DFT results

Q: What does LAK give for a (001)-oriented HfO$_{4}$W surface in No. 4 (10.3 Å thick film) (remark: doubtful: it includes the strain energy of another functional's geometry)?
A: The surface energy is 2.37 J/m².

Experimentally, ZrO2 (monoclinic, P21/c) has a mean surface energy of 3.4 J/m² (surface enthalpy, anhydrous surface, averaged over facets, calorimetry on nanoparticles).
Task: estimate the revPBE result for a (100)-oriented monoclinic zirconium(IV) oxide surface (15.2 Å thick film) (remark: doubtful: it includes the strain energy of another functional's geometry).
Answer: surface energy 1.34 J/m²

Task: estimate the SCAN result for a (001)-oriented GeO$_{4}$Si surface in No. 14 (7.1 Å thick film) (remark: doubtful: it includes the strain energy of another functional's geometry).
Answer: surface energy 1.78 J/m²

Q: What does r²SCAN give for a (111)-oriented cubic dimagnesium germanide surface (11.0 Å thick film)?
A: The surface energy is 0.66 J/m².

Q: What does PET-MAD-S 1.6 (machine-learned potential) give for the (001) surface of LiAlO2 in P41212 (7.8 Å film)?
A: The surface energy is 1.84 J/m².

Task: estimate the r²SCAN result for a (100)-oriented Al$_{3}$As$_{2}$Ga$_{2}$P$_{3}$ surface in No. 44 (7.9 Å thick film) (remark: doubtful: it includes the strain energy of another functional's geometry).
Answer: surface energy 0.89 J/m²

Q: What does GGA-PBEsol give for the (100) surface of HfSiSe in P4/nmm (8.9 Å film) (remark: doubtful: it includes the strain energy of another functional's geometry)?
A: The surface energy is 1.93 J/m².

Task: estimate the PET-OMat-S (machine-learned potential) result for the (010) surface of CoNiGe2 in Pmn21 (5.3 Å film).
Answer: surface energy 1.85 J/m²